DFT results

## cubic AlCoMn2 in F-43m, substitutional arsenic impurity at the cobalt site (As_{Co}), 1 in 8
DFT-PBEsol results
remark: doubtful
substitution energy: 2.07 eV

## rhombohedral C4Ti2VW(11-20) surface in R3m, 6.0 Å film
SOGGA results
N(E) within ~0.2 eV of EF: 0.495 states/eV per atom

## rhombohedral F6PbPd(11-20) surface in R-3m, 11.0 Å film
DFT-PBEsol results
ionization potential: 8.22 eV

## HoOH in F-43m, (110) surface, 3.7 Å film
DFT (r2SCAN) results
ionization potential: 4.83 eV

## cubic IrSn2 in Fm-3m, substitutional germanium impurity at the tin site (Ge_{Sn}), 3.12% Ge
vdW-DF3-opt1 results
remark: doubtful
N(E) within ~0.4 eV of EF: 0.472 states/eV per atom

## RuFeIr6 in P4/mmm, Ni substituting for Fe, 1 in 4
DFT-PBEsol results
remark: doubtful: the cells may be in different spin or electronic states, so their differences needn't come from the stated change
spin polarization near EF: -0.42 %
total spin moment per cell: 3.317 Bohr magnetons

## tetragonal Al5Ir4Ta(101) surface in P4/mmm, 8.7 Å film
r2SCAN+SOC results
vacuum work function: 4.18 eV

## cubic SeTi3 in Pm-3n
hybrid DFT (HSE06) results
N(E) within ~0.4 eV of EF: 1.001 states/eV per atom